clean W(110) surface, dimethylbis(methylcyclopentadienyl)hafnium adsorbed on a full inhibitor layer of bis(dimethylamino)dimethylsilane (bound by SiMe2(NMe2)2 → SiC4H12N* + C2H6N*; 1.3 per nm²), simulation cell cross-section 1.48 nm² by optB88-vdW//r²SCAN+rVV10 (remark: not checked against measurements) => molecular adsorption energy (negative if bound) -0.84 eV
amorphous Si3N4 film surface with NH2 and NH site densities of 4.3 and 4.3 nm⁻², respectively, reaction [C7H5O2]* + Hf(NMe2)4 → NMe2* + [C7H5O2]Hf(NMe2)3 (Hf(NMe2)4 = tetrakis(dimethylamido)hafnium) at a full inhibitor layer of benzoic acid (bound by PhCOOH + NH2* → C7H5O2* + NH3; 4.3 per nm²), at a gas pressure of 10 Pa, in a 1.16 nm² simulation cell by transition-state theory on optB88-vdW//r²SCAN+rVV10 (remark: not checked against measurements; from a constrained structure, not a true saddle; its edge-sharing tetrahedra may be unusually reactive; one patch of a glass that a learned potential made; the slab has a lower form; with estimated vibrations) => log10 of the rate constant of the reaction from the adsorbed state in s⁻¹ (250 °C) -87.8